Calculated properties

According to rev-vdW-DF2, the reaction SiCl4* → SiCl3* + Cl* on Si-terminated tetragonal MoSi2(112) precovered with 16.9 Si per nm² (1.24 nm² cell) (remark: the layer has a lower arrangement that the search missed; the surface itself rearranges; counts from the reactant's rearranged layer; DFT didn't follow the whole path) has a Si-Cl distance in the transition state (breaking bond) of 2.10 Å, a magnitude of the transition state's imaginary frequency (rigid slab) of 65 cm-1, a net Bader charge on the adsorbate in the transition state of -0.20 e and a zero-point correction to the forward barrier of -0.02 eV. According to rev-vdW-DF2, the splitting of surface-bound SiCl₂ into adsorbed SiCl and one chlorine adatom on the silicon-terminated (110) face of Mo₃Si precovered with 8.9 carbon atoms per square nanometer (1.35 nm² cell) (remark: the saddle has no imaginary mode on a rigid slab; the surface itself rearranges; may include a further rebuilding of the surface) has a Si-Cl distance in the transition state (breaking bond) of 3.15 Å, a net Bader charge on the adsorbate in the transition state of -0.77 e and a zero-point correction to the forward barrier of -0.02 eV. At the rev-vdW-DF2 level, SiH₂Cl₂* → SiH₂Cl* + Cl* on Ru/Si-terminated RuSi(110) (CsCl-type) with 14.4 Si per nm² already adsorbed (0.97 nm² cell) shows a Si-Cl distance in the transition state (breaking bond) of 2.32 Å, a magnitude of the transition state's imaginary frequency (rigid slab) of 123 cm-1, a net Bader charge on the adsorbate in the transition state of -0.39 e and a zero-point correction to the forward barrier of -0.03 eV. According to rev-vdW-DF2, the splitting of surface-bound SiH₃Cl into adsorbed SiH₃ and one chlorine adatom on the silicon-terminated (101̄2) face of TaSi₂ precovered with 7.9 bromine atoms per square nanometer (1.53 nm² cell) (remark: the layer has a lower arrangement that the search missed; the surface itself rearranges; the layer rearranges into a higher form than its reference, and a lower one may exist; may include a further rebuilding of the surface) has a Si-Cl distance in the transition state (breaking bond) of 2.65 Å, a magnitude of the transition state's imaginary frequency (rigid slab) of 74 cm-1, a net Bader charge on the adsorbate in the transition state of -0.89 e and a zero-point correction to the forward barrier of -0.04 eV.